Calculated properties

formula & case & theory & remark & result \\
\hline
clean α-quartz SiO₂(0001), reconstructed with Si–O–Si bridges & surface Si atom (bonded to 3 O, and to N of the adsorbate; 0.1 Å below the adsorbate-free surface's top heavy atom) beside the adsorbed product of the step SiMe3(NMe2) → SiMe3* + NMe2*, coverage = 0.70/nm2 & HSE06 ΔSCF on r2SCAN+rVV10 geometries & its lab check passed, but had no case like this; the product may have lower forms & Si 2p3/2 core-level binding energy (CLBE, from the surface's pre-adsorption vacuum level, aligned to one measured peak) 108.44 eV; EB(Si 2p3/2) − EB(substrate Si 2p3/2) -0.60 eV \\
baddeleyite-type hafnium oxide & niobium dopant on a hafnium site paired with fluorine at an interstitial site, minimum-energy configuration at every charge state & DFT-HSE06 & the supercell may bias an open shell's anisotropy; it may have changed its form; not checked against measurements & change in defect formation energy at +2% biaxial strain in the (001) plane for charge state -1, with the Fermi level at the VBM -28 meV \\